| Formula | Space group | Case | Functional | Result | measured |
|---|---|---|---|---|---|
| Sc<sub>2</sub>ZrPdPt<sub>2</sub> | C2/c | +1% (001) biaxial strain | r2SCAN+SOC | mean density of states in a window of roughly ±0.4 eV centred on E<sub>F</sub> 0.466 states/eV per atom | - |
| Mn2 Sn2 Y1 | #69 | - | AM05 | net magnetization 1.40 μ_B/atom | - |
| TeP<sub>2</sub>O<sub>6</sub>F<sub>2</sub> | P-3 | - | rVV10 | calculated band-gap energy 3.63 eV | - |
| FePt<sub>2</sub>Ni | P4/mmm | -0.5% (001) biaxial strain | r2SCAN | lattice constant a 3.835 Å; c lattice constant 3.662 Å; mass density 15.56 g/cc; average nearest-neighbor distance 2.651 Å; shortest center-to-vertex distance in the Fe coordination polyhedron 2.651 Å; first-shell Fe bond distance (max.) 2.712 Å | unstrained FePt2Ni (ferronickelplatinum, P4/mmm): a = 3.871, c = 3.635 Å, density = 15.39 g/cm³ |